DFT results

Formula  Space group  Case  lab value  Functional  Remark  Result
GeSe2Sn  -  neutral missing Ge atom (site 1 of 2) in a sheet, 32-atom cell  -  hybrid DFT (HSE06)  doubtful  net spin magnetisation per cell 2 Bohr magnetons
BaIrP(001)  Cmce  11.5 Å film  -  DFT (PBEsol)  -  WF 4.0 eV
F6NaRb2Ru  Fm-3m  neutral Cu interstitial defect, 30-atom cell  -  HISS  -  net spin magnetisation per cell 2 Bohr magnetons; largest local magnetic moment (spin contribution) 0.745 Bohr magnetons
O6Ti2Zr  C2  neutral missing O atom (site 2 of 3), 36-atom cell, from the pure elements  -  DFT (r2SCAN)  doubtful: it includes the strain energy of another functional's geometry  defect formation enthalpy ΔH_f 6.1 eV
Co8NiZr3  Cm  -  -  DFT (r2SCAN)  -  a 8.382 angstrom; b-axis lattice constant 4.839 angstrom; c 8.335 angstrom
FeLa2LiO6  R-3  Fe-site Mo, 1 in 4  -  hybrid DFT (HSE06)  not the ground state; doubtful  calculated width of the largest electronic gap close to E_F 1.464 eV
AlAsSiS  P3m1  -  -  HSE06+D3  -  calculated min. direct gap 2.874 eV; harmonic mean of the directional hole effective masses 0.542 m_e
H6K2Mn(110)  Fm-3m  8.6 Å film  -  r2SCAN+rVV10  -  largest local magnetic moment (spin contribution) 2.567 Bohr magnetons
ZrCoBC  P4/nmm  (100) surface, 6.7 Å film  -  vdW-DF3-opt1  doubtful: it includes the strain energy of another functional's geometry  surface energy 3.2 J/m^2
Bi3O12Ra2Sb  C2  -  -  DFT (r2SCAN)  -  mean Bi–neighbor distance (6 nearest neighbors) 2.120 angstrom; mean Sb–neighbor distance (6 nearest neighbors) 2.006 angstrom
zirconia(010)  C2/m  11.8 Å film  bulk ZrO2 (phase not stated): band gap 5.8 eV (indirect)  vdW-DF3-opt1  -  calculated E_gap 3.8 eV
full-Heusler HfNi2Sn(110)  Fm-3m  11.0 Å film  -  TM  doubtful: it includes the strain energy of another functional's geometry  surface energy 2.0 J/m^2